First-principles data

gas-phase dissociative electron attachment e⁻ + Cu(acac)(PF3) → Cu(acac)⁻ + PF3, acac: acetylacetonato by ωB97M-V//ωB97X-D3(BJ) (remark: not checked against measurements) → Eth (thermochemical, 0 K) 1.03 eV
(111) face of TiN with a full O adlayer, one-third H-capped, occupying the positions of the missing next N layer, O atom (bonded to O, and to Ti of the surface; accepting an H bond from O; one of 2 alike) of intact adsorbed O3, coverage 1.08 per nm² by PBEsol ΔSCF on r²SCAN+rVV10 geometries (remark: its lab check passed, but had no case like this; an idealized termination; at best metastable, as a reacted form is lower; a bond of the surface opens) → binding energy Eb of the oxygen 1s level with respect to the Fermi energy after calibration to one experimental line 531.37 eV
monoclinic HfO₂ (P2₁/c), substitutional Si on the O site, on the 4e site with 3 Hf + 1 O neighbours at a mean 2.19 Å, with the pure elements as reservoirs by DFT-HSE06 (remark: not checked against measurements) → E_form (EF at midgap) 6.48 eV, defect charge state q (EF at midgap) 4 e, defect formation energy of the +4 charge state for EF at the valence band edge -4.89 eV, defect formation energy of the +2 charge state for EF at the valence band edge 1.81 eV, defect formation energy of the 0 charge state for EF at the valence band edge 10.41 eV, defect formation energy of the -2 charge state for EF at the valence band edge 19.93 eV
bond-breaking step MoOCl₄* → MoOCl₃* + chlorine adatom on molybdenum (110) with a preadsorbed CH₃ density of 7.1 nm⁻², 1.12 nm² cell by harmonic transition-state theory on RPBE//rev-vdW-DF2 (remark: the layer rearranges into a higher form than its reference, and a lower one may exist; the barrier may be too high, as the path starts above the reactants' lowest state; may be too fast, as any rise to the separated fragments isn't counted) → log10 of the forward rate constant in s⁻¹ at 200 °C 2.9, log10 of the forward rate constant in s⁻¹ at 300 °C 4.6, log10 of the forward rate constant in s⁻¹ at 400 °C 5.9
Si₄₀O₄₀N₁₈C₁₀H₁₄ model of amorphous SiOCN with 11 at.% hydrogen, reaction Si-C + H2 → Si-H + H-C of one molecule with one Si-C bond, at one 1.93 Å bond picked as typical, with the attacked Si bonded to 1 O, 1 N and 2 C, and the leaving C to 4 Si at angles of 102°, 107° and 113° to the bond by rev-vdW-DF2 on r²SCAN+rVV10 geometries (remark: not checked against measurements; the glass is a bond-switching model) → energy of the pre-reaction complex relative to the gas-phase molecule and the bare glass 1.77 eV
cubic ZnS (F-43m), (111) intrinsic stacking fault by PBEsol on r²SCAN geometries → potential energy offset for electrons across the fault, cation-face side minus anion-face side 0.016 eV
surface reaction CH₂NH_ads → CH₂N_ads + H_ads on single-crystal Ir(111) by harmonic transition-state theory on optB88-vdW//rev-vdW-DF2 (remark: the same calculation in rev-vdW-DF2 missed its lab check on barriers) → log10 of the forward rate constant in s⁻¹ at 200 °C 1.1, log10 of the forward rate constant in s⁻¹ at 300 °C 3.3, log10 of the forward rate constant in s⁻¹ at 400 °C 4.8, base-10 logarithm of the per-site reverse rate constant in s⁻¹ at 300 °C and unit coverages 2.1, log10 of the reaction probability per gas-surface collision at 300 °C -0.2
two-atom system of uncharged Rb and Ir in free space, lowest electronic state found, classical scattering by the repulsive part of the potential, by centre-of-mass energy by scalar-relativistic LDA (remark: not checked against measurements) → MTCS at 100 eV 4.86 Å², MTCS at 300 eV 3.24 Å², MTCS at 1000 eV 1.88 Å², MTCS at 3000 eV 1.04 Å²
hydroxylated α-Al₂O₃(0001) slab carrying 15.3 bridging OH groups per square nanometer of surface, C atom (in a molecule with no bond to the surface; bonded to H and 2 O) of intact adsorbed HCOOH, coverage 0.73 per nm² by HSE06 ΔSCF on r²SCAN+rVV10 geometries (remark: less sure, as electrons probably drifted into a level that the hole pulls down) → binding energy Eb of the carbon 1s level with respect to the vacuum level of the surface without adsorbates (calibrated to one measured line) 293.84 eV
diamond-cubic Ge (Fd-3m), interstitial Zr diffusion, path: the lowest for long-range travel, charge +2 by DFT-r2SCAN (remark: this method missed its lab check) → diffusion barrier at -1.5% volume change under isotropic (hydrostatic) strain 1.644 eV, diffusion barrier at +1.5% volume change under isotropic (hydrostatic) strain 1.483 eV, diffusion barrier with -2% equibiaxial strain applied in the (001) plane (most favourable orientation) 1.667 eV, diffusion barrier with +2% equibiaxial strain applied in the (001) plane (most favourable orientation) 1.408 eV, diffusion barrier for the most favourable orientation under uniaxial [110] loading, strain -1% 1.589 eV, diffusion barrier for the most favourable orientation under uniaxial [110] loading, strain +1% 1.524 eV
hydroxylated low-cristobalite SiO₂(101) with 4.9 non-geminal silanols per nm², etch step (*CH2)(*O)2SiF + CH3F(g) → (*O)2SiF2 + *CH2(CH3) (CH3F breaking the Si-C back bond; CH2 in place of one of the site's O neighbours), 1.63 nm² cell by r²SCAN+rVV10 (remark: this method missed its lab check on barriers) → E(TS) − E(adsorbed state) 3.20 eV, transition-state energy relative to the separated reactants 2.85 eV
bare (110) face of tungsten, reaction [CH3O3S]* + Hf(NMe2)4 → NMe2* + [CH3O3S]Hf(NMe2)3* (Hf(NMe2)4 = tetrakis(dimethylamido)hafnium) at a full inhibitor layer of methanesulfonic acid (bound by MeSO3H → CH3SO3* + ½ H2; 6.1 per nm²), less one molecule per cell,, 1.48 nm² cell, gas at 10 Pa by transition-state theory on optB88-vdW//r²SCAN+rVV10 (remark: not checked against measurements; a lower path may exist; an unconfirmed saddle; its electronic state is in doubt; the product can fall back, so it assumes a further step that takes 1 s; with estimated vibrations) → log10(r_net / s⁻¹) per site at 150 °C, competing reactions neglected -25.3, log10(r_net / s⁻¹) per site at 250 °C, competing reactions neglected -24.2, log10(r_net / s⁻¹) per site at 350 °C, competing reactions neglected -23.5
bare (0001) face of ruthenium, reaction C2F3O2* → C2F3O* + O* at a full inhibitor layer of CF3COOH (bound by CF3COOH → C2O2F3* + ½ H2; 6.3 per nm²), 1.57 nm² cell by transition-state theory on r²SCAN+rVV10 (remark: this method missed its lab check on layers' densities and losses; faster ways of decomposing weren't searched; the loss may only thin the layer; the product can fall back, so it assumes a further step that takes 1 s; the products may lie far above their lowest places) → log10(r_net / s⁻¹) per site at 150 °C, competing reactions neglected -10.6, log10(r_net / s⁻¹) per site at 250 °C, competing reactions neglected -8.6, log10(r_net / s⁻¹) per site at 350 °C, competing reactions neglected -7.2, log10(r_net / s⁻¹) per site at 450 °C, competing reactions neglected -6.2
bare (0001) face of cobalt, reaction [C4H7O]* + Ru(EtCp)2 → EtCp* + [C4H7O]Ru(EtCp)* (Ru(EtCp)2 = bis(ethylcyclopentadienyl)ruthenium) at a full inhibitor layer of butanal (bound by butanal → C4H7O* + ½ H2; 6.1 per nm²), less one molecule per cell,, 1.47 nm² cell, gas at 10 Pa by transition-state theory on optB88-vdW//r²SCAN+rVV10 (remark: not checked against measurements; a structure isn't fully relaxed; from a constrained structure, not a true saddle; the final products' energy is unknown; the reference layer relaxed to a lower form; with estimated vibrations) → log10(r_net / s⁻¹) per site at 150 °C, competing reactions neglected -64.9, log10(r_net / s⁻¹) per site at 250 °C, competing reactions neglected -52.7, log10(r_net / s⁻¹) per site at 350 °C, competing reactions neglected -44.4
AlAs (F-43m), interstitial Cu at the antiphase boundary on (110), after sliding sideways from the ideal structure, charge +1 by HSE06 on r²SCAN geometries (remark: not checked against measurements) → defect–fault interaction energy at the energetically preferred fault site, negative if attractive -0.094 eV
metal–ferroelectric–metal stack (P4mm PbTiO₃ (001) film, TiN (001) electrodes, short-circuited), 16 cation planes thick, ending in TiO2 below and PbO above, rock-salt TiN strained to fit the film, abrupt single-domain model by PBEsol with a finer k-mesh on r²SCAN+rVV10 geometries (remark: not checked against measurements; the electrode is strained by up to 8.1%) → excess energy of the P↑ state over the P↓ state 1.68 J m-2
gas-phase reaction Ag(hfac)(vtms) → Ag(hfac) + SiMe3(vinyl), hfac: hexafluoroacetylacetonato, vtms: vinyltrimethylsilane by ωB97M(2)//PBE0-D3(BJ) (remark: not checked against measurements) → bond dissociation enthalpy (BDE) at 298 K 134.4 kJ/mol
a-InGaZnO (In:Ga:Zn = 3:1:1), O atom (bonded to 3 In and 1 Zn; 2.21 Å from the defect) at an O vacancy (charge +2; the missing O was bonded to 2 In and 2 Zn; nearest metals In at 2.0 Å, Zn at 2.3 Å, Zn at 2.3 Å, In at 3.0 Å and Zn at 3.4 Å) by DFT-r2SCAN (remark: not checked against measurements; a learned potential made the glass; includes a lasting rearrangement of the glass; without the cell's charged background, about 0.2 eV higher per unit of positive charge; with the core hole its sign may differ) → O 1s binding energy shift in the initial-state approximation, relative to the O mean in the pristine film 0.57 eV, defect-induced initial-state shift in the O 1s binding energy of the same atom 0.48 eV
bare Cu(111), reaction C6H13S* → C6H12 + SH* at a full inhibitor layer of hexanethiol (bound by HexSH → C6H13S* + ½ H2; 6.1 per nm²), 1.48 nm² cell by RPBE//r²SCAN+rVV10 (remark: r2SCAN+rVV10 missed its lab check on layers' densities and losses) → reaction energy to the separated products -0.57 eV
a-InGaZnO (In:Ga:Zn = 2:1:2), O atom (bonded to 1 In, 1 Ga and 2 Zn; 3.20 Å from the defect) at interstitial H (charge +1; as a hydroxyl; nearest metals In at 2.5 Å, Zn at 2.7 Å, In at 2.8 Å, Ga at 2.9 Å and In at 3.1 Å) by LAK on r²SCAN geometries (remark: such values missed their lab check; a learned potential made the glass) → C_Q (e²qQ/h) of ¹⁷O -2.10 MHz
polar Pca2₁ phase of ZrO₂ with 6.25 cat.% Er and compensating vacancies on 1.56% of O sites, (111) film at -2% biaxial strain, one quasi-random Zr30Er2O63 cell by r²SCAN+rVV10 → average Bader charge per Er atom 2.19 e, average Bader charge per Zr atom 2.68 e, average Bader charge per O atom -1.35 e
Rh_2 on single-layer MoS₂ by r²SCAN+rVV10 (remark: this method missed its lab check; reactions weren't searched for, so a lower one may exist) → ΔE (surface-bond-breaking vs lowest-energy intact configuration) -0.04 eV
the gas-phase dissociation Rh(CO)3(NO) → Rh(CO)2(NO) + CO by r²SCAN-D4//ωB97X-D3(BJ) (remark: not checked against measurements) → dissociation energy at 0 K 1.21 eV
4H-SiC, interstitial Ge diffusion, path: the lowest for long-range travel within one plane, charge 0 by DFT-PBEsol (remark: not checked against measurements) → migration barrier 1.59 eV
amorphous InGaZnO₄ (a-InGaZnO₄), Zn atom (bonded to 4 O; 3.82 Å from the defect) at an O vacancy (charge +2; the missing O was bonded to 1 In, 1 Ga and 2 Zn; nearest metals Zn at 1.9 Å, Ga at 2.4 Å, Zn at 2.5 Å, In at 2.6 Å and Ga at 3.4 Å) by HSE06 on r²SCAN geometries (remark: such values missed their lab check; a learned potential made the glass; includes a lasting rearrangement of the glass) → ⁶⁷Zn quadrupolar coupling constant C_Q -15.1 MHz
CHF₂Cl⁺ → CF₂Cl⁺ + H (gas phase) by ωB97M-V//ωB97X-D3(BJ) (remark: not checked against measurements; may be wrong, to judge by measurements) → 0 K dissociation energy 0.82 eV
freestanding (111)-oriented Hf₀.₅Zr₀.₅O₂ thin film 5 cation layers thick, cut from the ferroelectric orthorhombic Pca2_1 phase, polar axis c, Hf and Zr in alternate planes, with 1 HF taken up on each face per 45 Å² cell by r²SCAN+rVV10 (remark: not checked against measurements; sensitive to the arrangement of H) → vacuum level on the side the polarization points toward minus that on the opposite side -1.50 eV, ionisation potential shift relative to the clean slab (measured from the bulk valence band maximum, averaged over the two faces) 0.57 eV
breaking of the Ge-Si bond in a cluster model of SiGe, Ge(SiH₃)(OH)₂-SiH₃, on reaction with NH₃ in the aqueous phase, 3 further explicit waters, etchant at 1 mol/L, direct path with no adduct by ωB97M-V/C-PCM//B3LYP-D4 (remark: this method missed its lab check; ωB97M-V's barriers for Ge and SiGe are far above those from measured etch rates) → Gibbs free energy barrier at 25 °C (largest rise from the reactants or any preceding minimum) 145.2 kJ/mol, common logarithm of the transition-state theory (TST) rate per bond per second in 1 molar etchant at 25 °C -12.6
C (Fd-3m), Cu on C's site, net spin 3 μB at charge 0 and 2 μB at charge -1 by DFT-HSE06 (remark: such values missed their lab check) → reorganization energy in charge state 0, from the optimized geometry of charge state -1 0.19 eV, Huang–Rhys S of the final charge state 0 after a vertical transition at the geometry of charge state -1 4.1, 1D effective phonon energy ħΩ, charge 0, 0/-1 CCD 46 meV, reorganization energy in charge state -1, from the optimized geometry of charge state 0 0.17 eV, Huang–Rhys S of the final charge state -1 after a vertical transition at the geometry of charge state 0 3.8, 1D effective phonon energy ħΩ, charge -1, 0/-1 CCD 45 meV
Cl⁻ formation from gas-phase TiCl₄(PH₃)⁻ by neutral loss of TiCl₃(PH₃) by ωB97M-V//ωB97X-D3(BJ) (remark: not checked against measurements; far from the other functionals) → 0 K dissociation energy 2.52 eV
a-Ga-Zn-O (cation ratio Ga:Zn = 1:5), Zn atom (bonded to 4 O; 3.99 Å from the defect) at an O vacancy (charge +2; the missing O was bonded to 4 Zn; nearest metals Zn at 2.3 Å, Zn at 2.7 Å, Zn at 2.8 Å, Zn at 3.4 Å and Zn at 3.7 Å) by HSE06 on r²SCAN geometries (remark: such values missed their lab check; a learned potential made the glass; the sign means little, as η is near 1) → ⁶⁷Zn quadrupolar coupling constant C_Q -17.4 MHz
gas-phase bond fission of NbF₃ yielding NbF₂ + F by r²SCAN-D4//ωB97X-D3(BJ) (remark: not checked against measurements; a ground state's spin is unsure) → dissociation energy at 0 K 5.74 eV